We ran r2SCAN+rVV10 on trisilylamine adsorbed on bare NiSi(010), in the setting Pnma, whose b is the shortest axis (coverage 0.89 per nm², intact) (remark: partly dissociated, with a bond stretched by over 18%; the thin slab distorts; the surface is metastable, as it has a lower form; at best metastable, as a reacted form is lower in r2SCAN+rVV10) and found that its length of the shortest adsorbate-to-surface Si-Ni bond is 2.21 Å, its length of the shortest adsorbate-to-surface N-Si bond is 1.89 Å, its length of the shortest adsorbate-to-surface H-Ni bond is 1.52 Å, its maximum change in Si–H bond length upon adsorption is 0.285 Å and its maximum change in Si–N bond length upon adsorption is 0.167 Å.
When a Zn atom (bonded to 4 O; 3.87 Å from the defect) at an O vacancy (charge 0; the missing O was bonded to 1 In and 2 Zn; nearest metals Zn at 1.7 Å, Zn at 1.7 Å, In at 2.5 Å, Ga at 3.6 Å and Zn at 3.6 Å) in amorphous InGaZnO4 quenched at 270 K/ps is calculated with LAK on r2SCAN geometries (remark: such values missed their lab check; a learned potential made the glass), the ⁶⁷Zn NQCC (C_Q) is 28.8 MHz.
We ran hybrid DFT (HSE06) on C-doped tetragonal ZrO2 (P42/nmc) with 6.25% of the cation sites substituted (stress-free, one quasi-random Zr30C2O64 cell) (remark: not checked against measurements; the tetragonal cell is distorted, and is tetragonal only on average) and found that its calculated bandgap (counting any defect levels) is 5.6 eV.
We ran optB88-vdW//PBE0-D3(BJ) on the gas-phase reaction Al(N(CH3)2)2I → Al(N(CH3)2)(CH3N)I + CH3 (remark: not checked against measurements) and found that its reaction enthalpy at 298 K is 345.5 kJ mol⁻¹.
When the reaction Hf(OtBu)4 → Hf(OtBu)3* + OtBu* (Hf(OtBu)4 = tetrakis(tert-butoxo)hafnium) at a full inhibitor layer of pyridine (bound by pyridine → C5H4N* + ½ H2; 4.7 per nm²) on bare Cu(111) (1.48 nm² cell, gas at 10 Pa) is calculated with transition-state theory on rev-vdW-DF2//r2SCAN+rVV10 (remark: not checked against measurements; a surface atom is drawn up, over an unknown barrier; from a constrained structure, not a true saddle; the final products' energy is unknown; with estimated vibrations), the log10 of net reaction events per site per second at 150 °C, disregarding competing reactions is -44.3, the log10 of net reaction events per site per second at 250 °C, disregarding competing reactions is -36.7 and the log10 of net reaction events per site per second at 350 °C, disregarding competing reactions is -31.5.
When Cl_i diffusion in Ru (ruthenium) (P6_3/mmc) (in the slowest direction, nearly isotropic) is calculated with r2SCAN+rVV10 + harmonic transition-state theory on rescaled r2SCAN geometries and vibrations (remark: not checked against measurements; the small cell strains the interstitial, raising its energy; the small cell strains the saddle, raising its energy; most of the impurity would be trapped at vacancies, so a measured diffusivity would be lower), the log10 of the diffusion coefficient in m²/s at 100 °C is -18.6, the log10 of the diffusion coefficient in m²/s at 400 °C is -13.2, the log10 of the diffusion coefficient in m²/s at 800 °C is -10.7, the diffusion Ea (local Arrhenius slope, 400 °C) is 0.89 eV and the log10 of the diffusion pre-exponential factor D0 (m²/s) at 400 °C is -6.5.
We ran harmonic transition-state theory on optB88-vdW//rev-vdW-DF2 on MoCl5_ads + AlH3_ads → AlH3Cl_ads + MoCl4_ads over Mo(110) (remark: the same calculation in rev-vdW-DF2 missed its lab check on barriers; a bond is so stretched that an adsorbate may be little more than its pieces; only an estimate, as no saddle converged) and found that its log10 of the reverse reaction rate per site in s⁻¹ at unit coverages and 300 °C is 0.6.
When the gas-phase dissociation MgCl(OSiMe3) → Mg(OSiMe3) + Cl is calculated with ωB97M-V//ωB97X-D3(BJ) (remark: not checked against measurements), the BDE at 0 K is 4.86 eV.
When K at the In position (K_In) in zinc-blende indium arsenide (F-43m) is calculated with hybrid DFT (HSE06), the K–As nearest-neighbour bond length for charge 0 is 2.99 Å and the off-center displacement of K (charge state 0) is 1.44 Å.
When the etch step (*Si)SiH3 + H(g) → *Si• + SiH4(g) (H• breaking the last Si-Si back bond; once the site has reacted with 2 H2) on Si(100) 2×1 with both atoms of every dimer bearing one H (1.18 nm² cell) is calculated with r2SCAN+rVV10, the zero-point correction to ΔEr, non-interacting reactants to non-interacting products is 0.14 eV.
We ran r2SCAN ΔSCF on a Zr atom (bonded to 5 O at 2.01 to 2.46 Å and 1 Pt at 2.67 Å; 2.5 Å into the amorphous ZrO2 from the electrode's outer plane) in a stack of a-ZrO2 with Pt(111) top and bottom electrodes (remark: atoms' shifts narrowly missed their lab check; one small model of the interface; the shift's zero is unsure by a few tenths of an eV) and found that its zirconium 3d binding energy minus its average over the amorphous ZrO2 region 3 to 5.5 Å away from the metal is -0.13 eV.
When pyrrole adsorbed on methylated a-SiO2 slab modeling SiOCH, bearing 2.8 Si-CH3 groups and 1.4 OH groups per nm² (1.45 nm² cell) is calculated with transition-state theory on rev-vdW-DF2//r2SCAN+rVV10 (remark: not checked against measurements; one patch of a glass that a learned potential made; the slab may have a lower form), the Arrhenius Ea for molecular desorption at 250 °C is 0.52 eV, the log10 k_des (k_des in s⁻¹) for desorption of the intact molecule at 150 °C is 9.9, the log10 k_des (k_des in s⁻¹) for desorption of the intact molecule at 250 °C is 11.1, the log10 k_des (k_des in s⁻¹) for desorption of the intact molecule at 350 °C is 11.9 and the log10 k_des (k_des in s⁻¹) for desorption of the intact molecule at 450 °C is 12.5.
We ran HSE06 ΔSCF on a Si atom (bonded to 1 O at 1.66 Å and 2 Si at 2.38 Å; 1.5 Å from the defect's centre; 0.9 Å into the Si from the interface) at an O vacancy (charge 0; 0.3 Å into the Si from the interface) in a stack of SiO2 on Si(001) under 1.5% biaxial tension (remark: atoms' shifts narrowly missed their lab check; one small model of the interface; the frozen core made Si's shifts 12% too large in test molecules) and found that its Si 2p BE shift vs. the same atom without the defect is -0.65 eV.
When the gas-phase reaction Ti(NiPr2)4 → Ti(NiPr2)3 + NiPr2 is calculated with a collision-limit estimate on ωB97M-V//PBE0-D3(BJ) (remark: not checked against measurements), the log10(k∞,max/s⁻¹) at 200 °C is -2.0, the log10(k∞,max/s⁻¹) at 300 °C is 2.3 and the log10(k∞,max/s⁻¹) at 400 °C is 5.3.
We ran scalar-relativistic r2SCAN on an isolated neutral Cl–Nb atom pair (lowest electronic state found) and found that its energy of the highest occupied orbital at an internuclear distance of 1.2 Å is -3.49 eV, its energy of the highest occupied orbital at an internuclear distance of 1.3 Å is -4.07 eV, its energy of the highest occupied orbital at an internuclear distance of 1.4 Å is -4.11 eV, its energy of the highest occupied orbital at an internuclear distance of 1.5 Å is -4.02 eV, its energy of the highest occupied orbital at an internuclear distance of 1.6 Å is -4.05 eV and its energy of the highest occupied orbital at an internuclear distance of 1.8 Å is -3.38 eV.
When Zr5Pd9P7 (Amm2) (r2SCAN structure, axes a < c < b) is calculated with DFT (r2SCAN), the areal ballistic conductance for transport normal to the (001) plane is 0.151 ×10¹⁵ S/m², the areal ballistic conductance for transport normal to the (100) plane is 0.133 ×10¹⁵ S/m², the areal ballistic conductance for transport normal to the (010) plane is 0.103 ×10¹⁵ S/m², the areal ballistic conductance for transport normal to the (110) plane is 0.133 ×10¹⁵ S/m², the areal ballistic conductance for transport normal to the (101) plane is 0.150 ×10¹⁵ S/m² and the areal ballistic conductance for transport normal to the (011) plane is 0.150 ×10¹⁵ S/m².